DFT results

RbCdBiF6 (space group P312), on the lattice of RbHgBiF6
functional: HSE06+BSE
ground-state direct-exciton binding energy: 1.930 eV
lowest bright exciton energy: 4.095 eV
real part of the complex refractive index at 589 nm with excitonic effects: 1.683

CsAgSnCl6 (space group P312)
functional: HSE06+BSE
ground-state direct-exciton binding energy: 1.552 eV

LiO (space group P4_2/mnm), ε = +1.6% along [100], all other strain components zero
functional: HSE06+BSE
ground-state direct-exciton binding energy: 3.848 eV
lowest bright exciton energy: 4.931 eV

Y2ScAlO6 (space group R-3), on the lattice of La2ScAlO6
functional: HSE06+BSE
ground-state direct-exciton binding energy: 0.761 eV
lowest bright exciton energy: 5.306 eV
real part of the complex refractive index at 589 nm with excitonic effects: 2.063